{"formula": "InGaZnO4", "sg": "P2/m", "case": "Zn on Ga's site next to Zn on Ga's site, Ga and Zn ordered in rows, charge +1, spin 3/2, about Cs symmetry, nucleus: In with 6 O at 2.15 to 2.23 Å, 6.59 Å from the atom with the most spin", "xc": "PBEsol on HSE06 geometries", "remark": "a mean over unlike nuclei or directions; the isotropic part lacks core polarization", "isotropic ¹¹⁵In hyperfine coupling a [MHz]": -18.1, "axial ¹¹⁵In hyperfine coupling b (A∥ = a + 2b) [MHz]": 0.28}
{"formula": "c-In2O3", "case": "nitrogen-germanium pair (N_O–Ge_In), charge +1, spin 1/2, on the In site with 6 O at a mean 2.18 Å, about C1 symmetry, nucleus: In with 5 O at 2.10 to 2.26 Å and 1 N at 2.50 Å, 2.5 Å from the atom with the most spin", "xc": "r2SCAN on HSE06 geometries", "remark": "this charge is never the stable one; the isotropic part lacks core polarization", "isotropic ¹¹⁵In hyperfine coupling a [MHz]": -225, "axial ¹¹⁵In hyperfine coupling b (A∥ = a + 2b) [MHz]": 11.3}
{"formula": "zincblende InP", "sg": "F-43m, no. 216", "case": "interstitial phosphorus, charge 0, spin 1/2, about Cs symmetry, nucleus: In with 4 P at 2.45 to 2.60 Å, 2.45 Å from the atom with the most spin", "xc": "DD-PBE0 on HSE06 geometries", "remark": "the isotropic part lacks core polarization", "isotropic ¹¹⁵In hyperfine coupling a [MHz]": -81.9, "axial ¹¹⁵In hyperfine coupling b (A∥ = a + 2b) [MHz]": -4.14}
{"formula": "diamond cubic Si", "sg": "Fd-3m", "case": "In on Si's site next to In on Si's site, charge -1, spin 1/2, about D3d symmetry, nucleus: In with 3 Si at 2.51 Å and 1 In at 2.78 Å, part of the defect and with the most spin, mean of 2 alike", "xc": "r2SCAN on HSE06 geometries", "remark": "the isotropic part lacks core polarization; in a test radical the isotropic part was over 25% off the all-electron value", "isotropic ¹¹⁵In hyperfine coupling a [MHz]": 16.0, "axial ¹¹⁵In hyperfine coupling b (A∥ = a + 2b) [MHz]": 134}